DFT (LDA) predicts that cubic ordered Mg0.25Zn0.75Se (No. 221) has an average volume per atom of 18 Å³ per atom.
LAK gives monoclinic Zr2TiGeO8 (No. 8) (external pressure of 5 GPa) a m_e* of 1.85 m0.
PET-OMat-S (machine-learned potential) predicts that tetragonal LiMgBi (No. 129) has a wavenumber of the lowest-lying optical phonon at the Brillouin zone centre (negative if imaginary) of 44.23 cm^-1.
PET-MAD-S 1.6+D3(BJ) (machine-learned potential) predicts that SnSi2CGe2 (P3m1) (-1% biaxial strain in the (0001) plane) has a strain energy of 2.543 meV per atom and a direction-averaged in-plane stress σ_ip (positive for tension) of -2.164 GPa.
PBE+D3(BJ) predicts that trigonal ordered AlSe0.5S0.5 (No. 156) ((0001)-plane biaxial strain: +3%) has a m_e* of 0.48 m0.
In the lab, TaN (ε, P-62m) shows a Young's modulus of 575.65 GPa (293 K). DFT (r2SCAN) predicts that hexagonal TaN (No. 186) has a DOS near E_F (about ±0.2 eV) of 0.186 states/eV per atom, a shear modulus (VRH average) of 78.75 GPa, a Hill-averaged Young's modulus of 214.9 GPa, an elastic constant C11 of 346.7 GPa, an elastic constant C12 of 173.4 GPa and an elastic constant C13 of 217.2 GPa.
PET-OMAD-S (machine-learned potential) gives YGa2Al3N6 (P3m1) an average volume per atom of 12 Å³ per atom.
DFT-PBEsol predicts that tetragonal ZrMoCoSi2 (No. 119) ((001)-plane biaxial strain: -0.5%) has a total magnetic moment per atom of 0.2 μ_B/atom.
PET-OMat-S (machine-learned potential) predicts that scotlandite (PbSO3) (-2% axial strain in the [001] direction) has a strain energy of 0.906 meV per atom and an axial stress under uniaxial loading (tensile positive) of -0.961 GPa.
rev-vdW-DF2 predicts that tetragonal BaCdAsF (No. 129) (+2% axial strain in the [001] direction) has a calculated band gap E_g of 1.0 eV.
DFT (r2SCAN) predicts that trigonal CaMn2Se3 (No. 164) (remark: not the ground state) has an enthalpy of formation of -1.3 eV/atom.
PBE+U gives BaCuF4 (Cmc21) a DOS near E_F (about ±0.4 eV) of 0.254 states/eV per atom.